Simulation summary

SiCl2/C49-TiSi2(021) (Si-terminated, a < c < b) / rev-vdW-DF2 / minimum Si(ads)-Si(surf) bond distance 2.39 Å / longest intra-adsorbate Cl-Si bond length 2.10 Å